Simulation summary

Q: What does HSE06@PBE give for the (11-20) wurtzite Si0.5Ge0.5 surface (H-capped slab of thickness 9.9 Å)?
A: The electron affinity χ is 3.03 eV.

Task: estimate the BLYP result for the (11-20) surface of wurtzite CdTe (space group P63mc) (11.7 Å film).
Answer: IP 5.13 eV
In the lab, CdTe (F-43m) shows an ionisation energy of 5.8 eV.

Task: estimate the optB88-vdW result for a substitutional Mo impurity at the Ti site (MoTi) in CuTi2 (space group I4/mmm, no. 139) (1 of 18 replaced).
Answer: DOS near E_F (about ±0.4 eV) 0.978 states/eV per atom

Q: What does GGA-PBE give for ordered GaAlSi0.5Ge0.5O5 (space group P1, no. 1)?
A: The mean nearest-neighbour (NN) distance of silicon for a coordination number of 4 is 1.651 Å.

Task: estimate the optB86b-vdW result for a sheet of HfTaSe4 (space group P2/m) (1 layer).
Answer: calculated energy gap 0.00 eV

Q: What does GGA-PBEsol give for a (110) slab of hafnium silicate (HfSiO4) (space group I41/amd, no. 141) (4.7 Å thin film)?
A: The mean distance to the closest neighbouring atom is 1.736 Å, the slab thickness between the outermost nuclei is 4.246 Å and the shortest nearest-neighbor distance is 1.650 Å.

Q: What does GGA-PBEsol give for the (11-20) surface of ilmenite NaSbO3 (space group R-3) (5.3 Å film) (remark: doubtful: the cells may differ in a second way, such as a distortion that only some of them made, so their differences needn't come from the stated change)?
A: The IP is 6.77 eV.

Task: estimate the GGA-PBEsol result for La substituting for Ba in BaSrNiWO6 (space group F-43m) (1 in 4).
Answer: net μ_spin per cell 7 μB and max. atomic spin moment m_s 1.440 μB

Q: What does GGA-PBEsol give for the (100) PdCoGe surface (space group P4/nmm, no. 129) (5.4 Å thin film)?
A: The net magnetization is 0.30 μ_B/atom.

Q: What does GGA-PBEsol give for Ni2ScLuSb2 (space group R3m, no. 160)?
A: The arithmetic mean of the Voigt and Reuss shear moduli is 69.86 GPa, the polycrystalline Young's modulus (Hill) is 173.1 GPa, the elastic modulus C11 is 202.2 GPa, the elastic modulus C12 is 62.63 GPa and the elastic modulus C13 is 67.30 GPa.

Q: What does PBE+D3 give for a 2D form of Al3BN4?
A: The IP is 5.35 eV.

Q: What does GGA-PBE give for a neutral Sn-site vacancy (VSn) in rutile tin dioxide (space group P42/mnm, no. 136) (cell size N_atoms = 24)?
A: The net μ_spin per cell is 4 μB and the max. atomic spin moment m_s is 0.615 μB.

Task: estimate the r²SCAN result for ZrAl (space group P-6m2, no. 187).
Answer: DOS near E_F (about ±0.2 eV) 1.082 states/eV per atom and average band velocity magnitude at E_F 3.643 10⁵ m/s

Q: What does GGA-PBEsol give for InSbY3Al3N8 (space group Pm) (remark: doubtful: it includes the strain energy of another functional's geometry)?
A: The E_f is -1.00 eV per atom.

Q: What does PBEsol+D3(BJ) give for the (110) surface of LiAg2Cd (space group Fm-3m) (6.9 Å film) (remark: doubtful: it includes the strain energy of another functional's geometry)?
A: The surface energy is 1.40 J m⁻².

Q: What does LDA give for the (10-10) surface of 2H-SiC (space group P63mc) (5.3 Å film, hydrogen-capped)?
A: The IP is 5.23 eV.

Q: What does r²SCAN give for the (010) surface of Mg2CdZnO4 (space group Cm) (8.4 Å film)?
A: The IP is 5.86 eV.

Task: estimate the r²SCAN result for rocksalt niobium carbide (space group Fm-3m, no. 225) (remark: doubtful).
Answer: DOS near E_F (about ±0.4 eV) 0.369 states/eV per atom

Task: estimate the GGA-PBEsol result for the (100) Ca4PSbO surface (space group I4mm, no. 107) (9.1 Å thin film).
Answer: mean distance to the closest neighbouring atom 2.527 Å, slab thickness between the outermost nuclei 7.227 Å and shortest nearest-neighbor distance 2.253 Å

Task: estimate the GGA-PBE result for a neutral O interstitial (O(i)) in rocksalt scandium nitride (space group Fm-3m, no. 225) (32-atom simulation cell, N-rich chemical potentials).
Answer: formation energy E_f 1.34 eV

Task: estimate the GGA-PBEsol result for In7Al2Ni6 (space group R3, no. 146).
Answer: DOS near E_F (about ±0.4 eV) 0.351 states/eV per atom

Q: What does WC give for the (11-20) wurtzite aluminum phosphide surface (7.7 Å thin film)?
A: The electron affinity χ is 4.10 eV.

Q: What does MACE-MPA-0 (machine-learned potential) give for Cs2Te3 (space group Cmc21, no. 36) (remark: doubtful: it relaxed to a cell whose proportions differ from the given one's by over 8%)?
A: The E_f is -0.80 eV per atom.

Q: What does LDA give for W3TaCN3 (space group P4mm, no. 99)?
A: The DOS near E_F (about ±0.4 eV) is 0.397 states/eV per atom.

Q: What does LDA give for the (100) GaFe2PrSb surface (space group I4mm, no. 107) (6.1 Å thin film) (remark: doubtful)?
A: The DOS near E_F (about ±0.2 eV) is 1.482 states/eV per atom.

Q: What does r²SCAN give for W4Mo3 (space group I4/mmm) (remark: doubtful)?
A: The DOS near E_F (about ±0.2 eV) is 0.435 states/eV per atom.

Q: What does HSE06@PBE give for α-calcium fluoride?
A: The calculated energy gap is 9.23 eV.
When it is measured, the band gap is 12.5 eV.

Task: estimate the vdW-DF result for a substitutional Co impurity at the Fe site (CoFe) in FeInO3 (space group R32, no. 155) (1 of 8 replaced).
Answer: net μ_spin per cell 1 μB and max. atomic spin moment m_s 3.805 μB

Task: estimate the rev-vdW-DF2 result for the (001) MoPt2-type Pt2V surface (12.6 Å thin film).
Answer: DOS near E_F (about ±0.2 eV) 1.149 states/eV per atom

Task: estimate the GGA-PBEsol result for the (100) ordered In0.8Ga0.2Sb surface (space group Imm2, no. 44) (6.8 Å thin film).
Answer: electron affinity χ 4.50 eV

Q: What does PBE+D3 give for the (11-20) ordered Ga0.5Al0.5N surface (space group P3m1, no. 156) (6.3 Å thin film)?
A: The electron affinity χ is 3.57 eV.

Task: estimate the GGA-PBEsol result for the (100) surface of HgTe (space group I-4m2) (5.9 Å film).
Answer: E_vac − E_F 5.01 eV
Measurements on HgTe (F-43m) find a work function of 5.9 eV.